Crystal; System; Theory; Remark; Mean polar displacement Δ_Mg along a [Å]; Mean polar off-centring of magnesium along the b axis [Å]; Average polar displacement of Mg along c [Å]; Ionic polarization P_ion (nominal charges) [μC cm⁻²]
Be-doped rock-salt MgO (1 Be replacing Mg in 16 formula units); (001) film, biaxial ε∥ = -1%, SG Cm, pc axes a ≤ b; LDA; "not checked against measurements; includes local shifts around the defects"; 0.013; 0.013; 0.017; 9.8